Simulation summary

Q: What does optB86b-vdW give for Ti₂Co₃NiAl₆ [I4mm, No. 107] (P = 6 GPa)?
A: The volume per atom is 12.5 Å³/atom.

Q: What does PBEsol give for Ti₂HfMoC₄ [P2/m, No. 10]?
A: The density of electronic states g(E) within roughly 0.2 eV on either side of the Fermi level is 0.361 states/eV per atom, the arithmetic mean of the Voigt and Reuss shear moduli is 204.2 GPa, the Hill Young's modulus EH is 494.2 GPa, the νH is 0.210, the aggregate compressional wave velocity VP is 8.193 km s⁻¹ and the isotropic aggregate VS is 4.964 km s⁻¹.

Q: What does r2SCAN give for Pb₂SnSSe₂ [Fmm2, No. 42] (remark: doubtful: the gap is so narrow that the bands may be crossed or inverted)?
A: The calculated band gap is 0.11 eV.

Q: What does SG4 give for ScTaIr₂ [Pm, No. 6]?
A: The formation energy is -0.69 eV atom⁻¹.

Task: estimate the r2SCAN result for MgGa₂GeN₄ [Pm, No. 6].
Answer: conduction-band effective mass 0.20 m₀

Q: What does WC give for RbKLaYO₄ [P2/m, No. 10]?
A: The conduction-band effective mass is 0.65 m₀.

Q: What does r2SCAN give for HfPdNi [I4mm, No. 107]?
A: The volume per atom is 15.4 Å³/atom.

Task: estimate the PBEsol result for TaRuN [P4/nmm, No. 129].
Answer: lowest optical-branch frequency at the BZ center (negative for an imaginary mode) 70.08 cm⁻¹

Task: estimate the PBEsol result for RuPt₂Al₄ [R3̄m, No. 166].
Answer: elastic stiffness coefficient c33 299.5 GPa, elastic stiffness coefficient c44 82.28 GPa, νH 0.284, aggregate compressional wave velocity VP 5.596 km s⁻¹, isotropic aggregate VS 3.075 km s⁻¹ and Debye temperature from elastic constants 413.8 K

Q: What does HSE12s give for LiSr2AsO [P4/mmm]?
A: The volume per atom is 21.0 Å³/atom.

Task: estimate the r2SCAN result for ZnSeF [C2, No. 5] (+1.6% equibiaxial strain in (001)) (remark: without LO-TO splitting).
Answer: highest Γ-point phonon frequency 504 cm⁻¹

Task: estimate the PBEsol result for ScSi2 [P21/m] (on the lattice of TiSi2) (remark: without LO-TO splitting).
Answer: highest Γ-point phonon frequency 495 cm⁻¹

Q: What does r2SCAN give for Pt₂Cu₃ [C2/m, No. 12]?
A: The D_calc is 14.64 g/cm³, the average distance from each atom to its closest neighbor is 2.585 angstrom, the a-axis lattice constant is 8.264 angstrom, the lattice parameter b is 3.790 angstrom, the cell length c is 5.859 angstrom and the angle between the a and c axes of the conventional cell is 134.1 degrees.

Task: estimate the optB88-vdW result for LaZnAl [Imm2, No. 44] (remark: doubtful: it includes the strain energy of another functional's geometry).
Answer: formation energy -0.44 eV atom⁻¹

Q: What does PET-OMAD-S (machine-learned potential) give for TiSiP₂ [Pm, No. 6] (remark: without LO-TO splitting)?
A: The highest Γ-point phonon frequency is 499 cm⁻¹.

Task: estimate the PBEsol result for BeZnS₂ [Pmn2₁, No. 31].
Answer: formation energy -0.95 eV atom⁻¹